DFT results

initially clean Si(111)-(2×2) adatom–rest-atom surface after adsorption of 3.9 Br atoms per nm², removal of one surface atom as SiBr2(g), periodic surface cell, 1.53 nm² in area
functional: r2SCAN+rVV10
remark: not checked against measurements; an upper bound
ΔE_removal at the most favorable site found, with any ligands drawn from the surface: 4.26 eV